DFT results

We ran r2SCAN+rVV10 on ordered AgGaTe1.5S0.5 (space group C2, No. 5) (remark: without LO-TO splitting) and found that its highest-frequency Γ mode without LO–TO splitting is 321 cm⁻¹. When Ag5Al2F12 (space group C2/m, No. 12) is calculated with DFT (r2SCAN) (remark: without LO-TO splitting), the highest-frequency Γ mode without LO–TO splitting is 703 cm⁻¹. When SrLaAsS (space group R3m, No. 160) is calculated with r2SCAN+rVV10 (remark: without LO-TO splitting), the highest-frequency Γ mode without LO–TO splitting is 213 cm⁻¹. When KAg2AsO4 (space group I-42m) is calculated with DFT (r2SCAN) (remark: has imaginary modes; without LO-TO splitting), the highest-frequency Γ mode without LO–TO splitting is 772 cm⁻¹. When α-EuB3O6 is calculated with DFT (r2SCAN) (remark: has imaginary modes; without LO-TO splitting), the highest-frequency Γ mode without LO–TO splitting is 1403 cm⁻¹. When Sc3ZrO6 (space group P21/m, No. 11) is calculated with DFT (r2SCAN) (remark: without LO-TO splitting), the highest-frequency Γ mode without LO–TO splitting is 646 cm⁻¹. When HfGeSe (space group P4/nmm, No. 129) is calculated with DFT (r2SCAN) (remark: without LO-TO splitting), the highest-frequency Γ mode without LO–TO splitting is 220 cm⁻¹. When Mg2VWO6 (space group P1, No. 1) is calculated with r2SCAN+U (remark: without LO-TO splitting), the highest-frequency Γ mode without LO–TO splitting is 764 cm⁻¹. When ordered W0.5Mo0.5O2 (space group Cmmm, No. 65) is calculated with PBEsol+U (remark: without LO-TO splitting), the highest-frequency Γ mode without LO–TO splitting is 729 cm⁻¹. We ran DFT (r2SCAN) on Mg2InIrO6 (space group R3, No. 146) (remark: without LO-TO splitting) and found that its highest-frequency Γ mode without LO–TO splitting is 707 cm⁻¹. We ran DFT (r2SCAN) on MgSnTeO6 (space group P-31c, No. 163) (remark: without LO-TO splitting) and found that its highest-frequency Γ mode without LO–TO splitting is 778 cm⁻¹. We ran r2SCAN+U on Bi2NiInO6 (space group Pc, No. 7) (remark: without LO-TO splitting) and found that its highest-frequency Γ mode without LO–TO splitting is 552 cm⁻¹. We ran r2SCAN+rVV10 on AgMgGaSe3 (space group Cm) (remark: without LO-TO splitting) and found that its highest-frequency Γ mode without LO–TO splitting is 308 cm⁻¹. When Na5TlF8 (space group I-4, No. 82) is calculated with DFT (r2SCAN) (remark: without LO-TO splitting), the highest-frequency Γ mode without LO–TO splitting is 415 cm⁻¹. We ran DFT (r2SCAN) on KB3N2H12 (space group Cmcm, No. 63) (remark: has imaginary modes; without LO-TO splitting) and found that its highest-frequency Γ mode without LO–TO splitting is 3477 cm⁻¹. When Ag3AuS2 (space group I4132) is calculated with DFT (r2SCAN) (remark: without LO-TO splitting), the highest-frequency Γ mode without LO–TO splitting is 306 cm⁻¹. When SrBiAlS4 (space group P21/m, No. 11) is calculated with r2SCAN+rVV10 (remark: has imaginary modes; without LO-TO splitting), the highest-frequency Γ mode without LO–TO splitting is 490 cm⁻¹. We ran DFT (r2SCAN) on ZrIn2 (space group I41/amd) (remark: without LO-TO splitting) and found that its highest-frequency Γ mode without LO–TO splitting is 197 cm⁻¹. We ran r2SCAN+rVV10 on BaSb2F12 (barium hexafluoroantimonate) (space group P-1, No. 2) (remark: without LO-TO splitting) and found that its highest-frequency Γ mode without LO–TO splitting is 710 cm⁻¹. We ran r2SCAN+rVV10 on CdZn2Te3 (space group Cc) (remark: without LO-TO splitting) and found that its highest-frequency Γ mode without LO–TO splitting is 185 cm⁻¹. We ran r2SCAN+U on Mn2OF3 (space group Imma, No. 74) (remark: without LO-TO splitting) and found that its highest-frequency Γ mode without LO–TO splitting is 594 cm⁻¹. When KSmF4 (space group Pnma, No. 62) is calculated with DFT (r2SCAN) (remark: without LO-TO splitting), the highest-frequency Γ mode without LO–TO splitting is 431 cm⁻¹. We ran r2SCAN+U on Ba2ScWO6 (space group R-3m, No. 166) (remark: without LO-TO splitting) and found that its highest-frequency Γ mode without LO–TO splitting is 793 cm⁻¹. When SrCuSeF (space group P4/nmm, No. 129) is calculated with DFT (r2SCAN) (remark: without LO-TO splitting), the highest-frequency Γ mode without LO–TO splitting is 305 cm⁻¹.